DFT results

formula; space group; theory; E_f [eV/atom]
Mg4Cu4AsP3; I4mm; PBEsol; -0.43